DFT results

Q: What does PBEsol + Landauer transport give for the C40 TaSi2(0001) / 7 atomic planes of Ta-terminated rock-salt TaN(111) / C40 TaSi2(0001) junction (listed from the bottom up, matched at 3:7:3 surface cells, strained by up to 0.4%, each crystal's close-packed rows turned from the last one's by 17° then 17°) (remark: the same calculation in r2SCAN missed its lab check on sharp joins of pure metals; an idealized interface)?
A: The specific resistance is 4.70 fΩ m², the mean electron reflection probability is 62.0 % and the Landauer conductance per area is 0.1320 ×10¹⁵ S/m².

Q: What does r2SCAN + Boltzmann transport with a constant mean free path give for GaPd₂ (No. 62) (DFT-r2SCAN optimised structure, b0 < a0 < c0) (remark: this method missed its lab check; the bands' parts of the mean Hall coefficient nearly cancel, so unequal scattering could change even its sign)?
A: The ordinary weak-field Hall coefficient at 295 K (negative if electron-like) (field along a) is 0.850 ×10⁻¹⁰ m³/C, the ordinary weak-field Hall coefficient at 295 K (negative if electron-like) (field along b) is 0.061 ×10⁻¹⁰ m³/C, the ordinary weak-field Hall coefficient at 295 K (negative if electron-like) (field along c) is 1.21 ×10⁻¹⁰ m³/C and the ordinary weak-field Hall coefficient at 295 K (negative if electron-like) (averaged over directions) is 0.707 ×10⁻¹⁰ m³/C.

Q: What does PBEsol + Kubo-Greenwood give for randomly placed Cl atoms on N sites in W2N (I41/amd) (6.2 per 100 lattice sites, or 19% of the N sites, atoms at rest, averaged over directions) (remark: not checked against measurements; the lattice partly rebuilt itself on relaxing; a cell changed shape, which a film might not allow; not fully relaxed)?
A: The residual resistivity is 142 μΩ cm and the residual resistivity per defect concentration is 23 μΩ cm per % of sites.

Q: What does transition-state theory on ωB97M-V//r2SCAN+rVV10 give for the reaction O-H* + SiMe3(NMe2) → O-SiMe3* + HNMe2 (SiMe3(NMe2) = (dimethylamino)trimethylsilane) on Si(100)-(2×1), with one OH and one H on each dimer, and every OH on the same side of the row (1.18 nm² cell, gas at 10 Pa) (remark: not checked against measurements)?
A: The Arrhenius activation energy of desorption of the gaseous product (250 °C) is 0.24 eV and the log10 of the rate constant of desorption of the gaseous product in s⁻¹ (250 °C) is 12.8.